DFT results

| Formula | Symmetry | System | Functional | Remark | ¹⁷O Fermi contact term [MHz] | ¹⁷O dipolar hyperfine coupling T (A∥ = a_iso + 2T) [MHz] |
|---|---|---|---|---|---|---|
| monoclinic hafnium oxide | P2_1/c | Ba_Hf-S_O pair, charge +1, spin 1/2, on the O site with 3 Hf at a mean 2.08 Å, about C1 symmetry, nucleus: O with 1 S at 1.66 Å, 2 Hf at 2.19 to 2.27 Å and 1 Ba at 2.59 Å, 1.66 Å from the atom with the most spin | r2SCAN on HSE06 geometries | this charge is never the stable one; in a test radical the isotropic part was over 25% off the all-electron value | -29.5 | -21.2 |
| alpha-Al2O3 | R-3c | Y on Al's site next to Y on Al's site, charge +2, spin 1, about C1 symmetry, nucleus: O with 2 Al at 1.86 to 1.95 Å and 2 Y at 2.13 to 2.25 Å, 6.0 Å from the atom with the most spin | r2SCAN on HSE06 geometries | in a test radical the isotropic part was over 25% off the all-electron value | -31.7 | -23.2 |